We ran PBEsol on KLi2VSe4 (space group I-42m) (remark: doubtful) and found that its static dielectric constant is 12.5.

When Li2ScTlS2Se2 (space group P1) (-2.25% uniaxial strain along [010]) is calculated with DD-r2SCANH, the calculated band gap is 2.98 eV.

We ran PBEsol on monoclinic LiVO3 (space group Cm) (remark: without LO-TO splitting) and found that its highest zone-center phonon is 1016 cm⁻¹.

When rhombohedral CsRb2Au3P2 (space group R-3m) is calculated with HSE06 (remark: doubtful: it includes the strain energy of another functional's geometry), the formation energy is -0.53 eV per atom.